Task: estimate the r²SCAN result for CuNi7Si4 (Pm).
Answer: total magnetic moment per atom 0.00 Bohr magnetons per atom

Task: estimate the r²SCAN result for K4Li25 (I-43m).
Answer: total magnetic moment per atom 0.00 Bohr magnetons per atom

Task: estimate the r²SCAN result for BaCsF3 (Pnma).
Answer: total magnetic moment per atom 0.00 Bohr magnetons per atom

Task: estimate the r2SCAN+rVV10 result for wurtzite lithium bromide.
Answer: total magnetic moment per atom 0.00 Bohr magnetons per atom

Task: estimate the r²SCAN result for Mo2C (Pnnm).
Answer: total magnetic moment per atom 0.00 Bohr magnetons per atom

Task: estimate the r²SCAN result for Zr3SnO8 (P-43m).
Answer: total magnetic moment per atom 0.00 Bohr magnetons per atom

Task: estimate the r²SCAN result for Hf3ZrSi2 (P-62m).
Answer: total magnetic moment per atom 0.00 Bohr magnetons per atom

Task: estimate the r²SCAN result for OsSi3Ti3 (Cmcm).
Answer: total magnetic moment per atom 0.00 Bohr magnetons per atom

Task: estimate the r2SCAN+U result for Cu3O4 (C2/m) (remark: the magnetic order is undecided).
Answer: total magnetic moment per atom 0.14 Bohr magnetons per atom

Task: estimate the r²SCAN result for BiInO4 (P2/c).
Answer: total magnetic moment per atom 0.00 Bohr magnetons per atom

Q: What does r²SCAN give for rhodium monoarsenide (Pnma)?
A: The total magnetic moment per atom is 0.00 Bohr magnetons per atom.

Task: estimate the r2SCAN+rVV10 result for NbPdSeTa6 (P4/nmm).
Answer: total magnetic moment per atom 0.00 Bohr magnetons per atom

Task: estimate the HSE06 result for Cd23PtSe24 (P-1).
Answer: total magnetic moment per atom 0.00 Bohr magnetons per atom

Q: What does r2SCAN+rVV10 give for CoLa8Te7 (Fm-3m)?
A: The total magnetic moment per atom is 0.00 Bohr magnetons per atom.

Task: estimate the HSE06+D3 result for CdCl2·H2O (C2/m).
Answer: total magnetic moment per atom 0.00 Bohr magnetons per atom

Q: What does r2SCAN+rVV10 give for CsScTe4 (C2/c)?
A: The total magnetic moment per atom is 0.00 Bohr magnetons per atom.